formula	space group	case	functional	remark	result
MoZr₂N₃	I4/mmm, no. 139	-	GGA-PBE	-	formation energy from the elements -1.42 eV per atom
PdNi	P-3m1, no. 164	-2.25% [1-100] uniaxial strain, lateral dimensions fixed	MEAM (force field)	-	strain energy 6.683 meV per atom; uniaxial stress (+ tensile, − compressive) -7.524 GPa
VBiBr₆	-	isolated sheet	HSE06	doubtful: the run may have ended in a false, metastable or unconverged electronic or spin state	maximum site-projected spin moment 2.059 μ_B
Bi4P2Te5Se	P3m1	-1% biaxial strain in the (10-10) plane	GGA-PBEsol	-	volume per atom 28.6 Å^3/atom